RPA+rSE@PBEsol//r2SCAN+rVV10 gives H2S adsorbed on bare monoclinic HfO2(001) (coverage 0.95 per nm², intact) (remark: not checked against measurements; the surface is metastable, as it has a lower form; at best metastable, as a reacted form is lower in r2SCAN+rVV10) an adsorption energy (negative if bound) of -1.07 eV. DFT-HSE06 gives YB₁₂ (Fm-3m) (r²SCAN geometry) a Sharvin conductance per unit area through the (001) plane of 0.359 ×10¹⁵ S/m², a Sharvin conductance per unit area through the (110) plane of 0.408 ×10¹⁵ S/m² and a Sharvin conductance per unit area through the (111) plane of 0.417 ×10¹⁵ S/m². HSE06 on r2SCAN geometries predicts that an O atom (bonded to 2 In and 1 Zn at 1.91 to 2.10 Å) in amorphous InGaZnO4 (cooled at 270 K/ps) (defect-free, quenched sample 3) (remark: such values missed their lab check; a learned potential made the glass) has a C_Q (e²qQ/h) of ¹⁷O of 5.57 MHz. r2SCAN+rVV10 predicts that the reaction Ti-O + H2O → Ti-OH + H-O of one molecule with one Ti-O bond in amorphous TiSi2O6 (at one 1.79 Å bond picked as typical, with the attacked Ti bonded to 4 O, and the leaving O to 1 Si and 1 Ti at an angle of 165° to the bond, in the product) (remark: a learned potential made the glass; other bonds change too; the attacked bond doesn't fully break) has a Ti–O distance for the scissile bond (attacked to departing atom) of 2.18 Å, a d(Ti–O) between the attacked atom and the O from the molecule of 1.82 Å, an O(molecule)–H(transferred) distance of 3.23 Å and a d(O_leaving–H_transferred) of 0.99 Å. ωB97M-V//ωB97X-D3(BJ) gives the gas-phase dissociative ionization e⁻ + AlCpMe2 → AlMe2⁺ + Cp + 2 e⁻ (remark: not checked against measurements) an Eth (thermochemical, 0 K) of 9.51 eV. DFT-r2SCAN predicts that a suspended (111)-oriented film, 0.78 nm in thickness, of AlRu (Pm-3m) (9-layer slab, Al-terminated on both sides) (remark: this method missed its lab check on elements' work functions) has a work function of 4.56 eV. RPBE at r2SCAN's lattice gives Mg_Si in diamond cubic Si (defect charge -2, local symmetry Td) a Mg–Si separation averaged over 4 neighbours of the defect's magnesium atom (64-site supercell, single-k-point sampling) of 2.484 Å. r2SCAN on r2SCAN+rVV10 geometries predicts that intact adsorbed EtOH on uncovered (0001) face of cobalt (at a coverage of 1.19/nm²) has a surface work function in the presence of the adsorbate of 3.83 eV. r2SCAN+rVV10 predicts that silicon-doped wurtzite Al₀.₇₅Sc₀.₂₅N (6.25% of the cation sites) with 2.08% compensating cation vacancies ((0001)-oriented film at +1% biaxial strain, single Al₃₂Sc₁₂Si₃N₄₈ special quasirandom structure) has an effective coordination number around Al of 3.9, a mean bond length of aluminum atoms of 1.905 Å, an effective coordination number around Sc of 4.1, a mean bond length of scandium atoms of 2.086 Å, an effective coordination number around Si of 3.8 and a mean bond length of silicon atoms of 1.777 Å. rev-vdW-DF2 predicts that cyclo[C(CHCH)CCHCHCHCH]_ads → cyclo[C(CCH)CCHCHCHCH]_ads + H_ads at the ruthenium (10-15) surface (remark: this method missed its lab check) has an activation energy (Ea) relative to the adsorbed reactant state of 0.25 eV. scalar-relativistic r2SCAN predicts that a free pair of neutral calcium and titanium atoms (most stable electronic state found) has an excitation energy from the lowest to the next electron configuration found at 1.8 Å of 0.32 eV, an excitation energy from the lowest to the next electron configuration found at 2 Å of 0.67 eV, an excitation energy from the lowest to the next electron configuration found at 2.2 Å of 0.48 eV and an excitation energy from the lowest to the next electron configuration found at 2.4 Å of 0.39 eV. DFT-r2SCAN gives an O atom (bonded to 4 Zn; 3.38 Å from the defect) at an O vacancy holding two H (charge +2; as one H on metal and a hydroxyl; the missing O was bonded to 2 In and 2 Zn; nearest metals Zn at 1.8 Å, In at 2.1 Å, In at 2.4 Å, Zn at 3.0 Å and Ga at 3.4 Å) in non-crystalline In–Ga–Zn oxide with [In]:[Ga]:[Zn] = 1:1:2 (remark: not checked against measurements; a learned potential made the glass; without the cell's charged background, about 0.2 eV higher per unit of positive charge; with the core hole its sign may differ) an initial-state ΔBE(O 1s) vs. the O mean in the defect-free film of 0.00 eV and an initial-state ΔBE(O 1s) vs. the same atom without the defect of 0.18 eV.